Task: estimate the DFT-r2SCAN result for silver thallium gallium fluoride (AgTl2GaF6) (P-3m1, #164).
Answer: total (electronic + ionic) dielectric constant 14.7

Task: estimate the GW (G₀W₀@HSE06) result for Cd4SSe3 (Pm) (+1.6% biaxial strain in the (001) plane).
Answer: calculated bandgap energy 1.62 eV